DFT results

- orthorhombic HfO2 (space group Pca21, #29), F–Ti defect pair (F_O–Ti_Hf), lowest-energy configuration for each charge state: HSE06 (remark: its two charges lie on unlike sites or axes; not checked against measurements) transition level above valence band (+1/0) 3.35 eV, pressure coefficient of the transition level's height above the valence band (+1/0) 16 meV/GPa, pressure coefficient of the transition level's depth below the conduction band (+1/0) -7 meV/GPa